Compound & Case & Method & Remark & ⁹¹Zr quadrupole coupling constant C$_{Q}$ [MHz] & net spin within the atom's Voronoi cell [electrons] \\
\hline
monoclinic ZrO$_{2}$ & niobium on the zirconium site next to scandium on the zirconium site, charge +1, spin 1/2, about C1 symmetry, nucleus: Zr with 7 O at 2.06 to 2.26 Å, 2.26 Å from the atom with the most spin & r2SCAN on HSE06 geometries & a lower, rearranged state exists & -31.0 & -0.013 \\